Within r2SCAN+rVV10, one Cs atom on defect-free freestanding single-layer GaS (remark: not checked against measurements) is found to have an E_b for penetration through the sheet, from the landing site of 5.93 eV.
one Sr atom on free-standing pristine monolayer 1H-WS2 was studied in r2SCAN+rVV10 (remark: not checked against measurements; assumes that the spin changes freely), where its E_b for penetration through the sheet, from the landing site equals 8.24 eV.
Within HSE06+rVV10 on r2SCAN+rVV10 geometries, one Ca atom on free-standing monolayer GaSe with one Se vacancy in the upper face (remark: not checked against measurements; from below, a trap on the path costs more to leave) is found to have an activation energy for passing through the sheet from above, starting from the landing site of 1.19 eV and an activation energy for passing through the sheet from below, starting from the landing site of 0.85 eV.
Within rev-vdW-DF2 on r2SCAN+rVV10 geometries, single W atom on Se-deficient freestanding monolayer 1T-HfSe₂, with a closest pair of Se atoms removed from the top and bottom surfaces (remark: not checked against measurements; may not be converged; the empty opening is metastable; assumes that the spin changes freely) is found to have an E_b for penetration through the sheet, from the landing site of 1.13 eV.
Within RPBE on r2SCAN+rVV10 geometries, one Mo adatom on free-standing monolayer h-BN with a four-atom hole (one N and its three neighbours) whose 6 rim atoms each carry one H (remark: not checked against measurements; assumes that the spin changes freely) is found to have an E_b for penetration through the sheet, from the landing site of 1.68 eV.
Sc single atom on divacancy-defective freestanding h-BN monolayer was studied in HSE06+rVV10 on r2SCAN+rVV10 geometries (remark: not checked against measurements; leaving the opening costs more), where its E_b for penetration through the sheet, from the landing site equals 0.87 eV.
Within r2SCAN+rVV10, single K atom on freestanding 1T-ZrS₂ monolayer with one S vacancy in the top S layer (remark: not checked against measurements) is found to have an activation energy for passing through the sheet from above, starting from the landing site of 3.91 eV, an activation energy for passing through the sheet from below, starting from the landing site of 4.14 eV and a through-plane migration barrier across the sheet from the deepest site of 4.18 eV.
Within rev-vdW-DF2 on r2SCAN+rVV10 geometries, one Nb atom on free-standing monolayer 1H-MoSe2 with two Se vacancies, one in each face and as close as they can be (remark: not checked against measurements; leaving the opening costs more) is found to have an E_b for penetration through the sheet, from the landing site of 2.22 eV.